formula	system	theory	remark	result
H/Ru(0001) (1 ML, fcc hollow)	O atom (in HO4Ru; bonded to Ru, and to 3 Ru of the surface) of reacted RuO4 (turned into HO4Ru (with H from the slab, on Ru)), coverage 0.99 per nm²	r²SCAN+rVV10	other products may be lower	O–Ru bond length 1.90 Å; closest O–Ru contact distance to the surface 2.07 Å; longest adsorbate–surface O–Ru bond 2.17 Å; Δz above the uppermost heavy atom of the adsorbate-free surface 1.5 Å
amorphous SiO₂ with a surface Si-CH₃ density of 4.1 nm⁻²	O atom (in O4Ru; bonded to Ru, and to C of the surface) of reacted RuO4 (turned into CH3O4Ru (with CH3 from the slab, on Si)), coverage 0.69 per nm²	r²SCAN+rVV10	one small patch, and a learned potential made the glass; other products may be lower	O–Ru bond length 1.87 Å; O–C bond length to the surface 1.42 Å; Δz above the uppermost heavy atom of the adsorbate-free surface 2.7 Å